Compound & Space group & Theory & Remark & Mixing enthalpy with respect to Pm-3m CsMgF3 and Pm-3m CsZnF3 [meV per atom] \\
\hline
Cs2MgZnF6 & Fm-3m & LDA & doubtful: it includes the strain energy of another functional's geometry & 0.848 \\